Calculated properties

aqueous conversion of [Fe(C2H4NO2)(H2O)4]²⁺ (octahedral, sextet, ligand bound by 1 O on N and 1 carbonyl O, protonated at amide N) to [Fe(C2H5NO2)(OH)(H2O)4]²⁺ (octahedral, sextet, ligand bound by 1 carbonyl O, protonated at O on N and amide N), balanced by liquid water; ligand, in any protonation state: acetohydroxamate / PBE0-D3(BJ)/SMD//B3LYP-D4 with no outer waters (remark: not checked against measurements) / standard free energy change ΔG° at 25 °C: 40.7 kJ mol⁻¹
SiO2 on Si(001) (model 3), Si atom (bonded to 4 Si at 2.34 to 2.37 Å; 3.9 Å from the defect's centre; 8.8 Å into the Si from the interface) at a Si vacancy (charge 0; 8.8 Å into the Si from the interface) in a stack / HSE06 ΔSCF (remark: atoms' shifts narrowly missed their lab check; one small model of the interface; the frozen core made Si's shifts 12% too large in test molecules) / Si 2p core-level shift relative to the same atom in the defect-free structure: -0.11 eV
gaseous FeO(OH), name: hydroxooxoiron / CCSD(T)//ωB97X-D3(BJ) (remark: not checked against measurements) / VDE (anion): 2.05 eV
SiF⁻ + SH channel of dissociative attachment to SiF(SH) in the gas phase / ωB97M-V//ωB97X-D3(BJ) (remark: not checked against measurements) / thermochemical reaction threshold ΔE(0 K): 3.06 eV
cleavage of hydrogen from surface-bound SiH₃N(CH₃)₂, with SiH₂N(CH₃)₂ and H both staying adsorbed, on Mo₃Si(110) terminated by silicon / harmonic transition-state theory on rev-vdW-DF2 (remark: this method missed its lab check on barriers) / log10 of the forward rate constant in s⁻¹ at 200 °C: 10.7 / log10 of the forward rate constant in s⁻¹ at 300 °C: 11.2 / log10 of the forward rate constant in s⁻¹ at 400 °C: 11.5 / log10 of the probability of reaction per surface impingement from the gas at 300 °C: 0.0
elementary step WOF₂* + * → WF₂* + O* on tetragonal WSi₂(112) with Si termination / optB88-vdW//rev-vdW-DF2 (remark: the same calculation in rev-vdW-DF2 missed its lab check) / forward activation barrier from the adsorbed reactant: 0.63 eV / TS energy vs. gas-phase reactant: -2.77 eV
gas-phase dissociative ionization e⁻ + Si(OMe)(OEt) → Si(OMe)⁺ + OEt + 2 e⁻ / r²SCAN-D4//ωB97X-D3(BJ) (remark: not checked against measurements; a structure keeps a stray imaginary mode) / thermochemical reaction threshold ΔE(0 K): 10.87 eV
Nb-doped polar orthorhombic (Pca2_1) ZrO₂ with Nb on 12.5% of the cation sites and compensating vacancies on 3.12% of the cation sites, σ = 0, Zr₂₇Nb₄O₆₄ SQS (one configuration), homogeneous P reversal through Pbcm, O anions traversing the metal planes / PBEsol (remark: not checked against measurements) / polarization switching barrier: 136.2 meV per formula unit / reaction energy of polarization switching, E_final − E_initial, without dopant rearrangement: 0.9 meV per formula unit / half of the polarisation reversal 2P_s along the c-axis: 66.4 μC/cm²
gas-phase dissociation AsMe2(SMe) → AsMe2 + SMe / r²SCAN-D4//ωB97X-D3(BJ) (remark: not checked against measurements) / bond dissociation energy D_0: 2.51 eV
bare Ru(0001) slab, reaction Ru(EtCp)2 → C14H17Ru* + H* (by C-H scission; Ru(EtCp)2 = bis(ethylcyclopentadienyl)ruthenium) at a full inhibitor layer of methanesulfonic acid (bound by MeSO3H → CH3SO3* + ½ H2; 5.7 per nm²), less one molecule per cell,, 1.57 nm² periodic slab, gas held at 10 Pa / transition-state theory on r²SCAN+rVV10 (remark: not checked against measurements; with estimated vibrations) / activation energy for reaction out of the adsorbed state from the Arrhenius equation at 250 °C: 1.16 eV / log10 of the pre-exponential factor for the reaction from the adsorbed state in s⁻¹ at 250 °C: 12.8 / log10(k/s⁻¹) from the adsorbed state at 250 °C: 1.6 / log10 γ (γ = reaction probability per collision) at 250 °C: -9.5
clean (100)-oriented TiN surface, bis(ethylcyclopentadienyl)ruthenium adsorbed on a full inhibitor layer of benzotriazole (bound by benzotriazole → C6H4N3* + ½ H2; 5.0 per nm²), 1.78 nm² surface unit cell / transition-state theory on r²SCAN+rVV10 (remark: not checked against measurements; with estimated vibrations) / Arrhenius activation energy of molecular desorption at 250 °C: 0.57 eV / base-10 logarithm of the Arrhenius A factor for non-dissociative desorption in s⁻¹ at 250 °C: 18.2 / log10 of the first-order rate constant for molecular desorption in s⁻¹ at 150 °C: 11.4 / log10 of the first-order rate constant for molecular desorption in s⁻¹ at 250 °C: 12.7
the third transition state in the aqueous cleavage of the Si-O bond of SiF3-OSi(OH)3 (a cluster model of SiO2) by H2F3⁻, 3 further explicit waters, etchant at 1 mol/L, associative path; at this point: H transfer / B3LYP-D4/C-PCM / r(Si–O_leaving): 1.849 angstrom / modulus of the imaginary frequency ω_i: 517 cm-1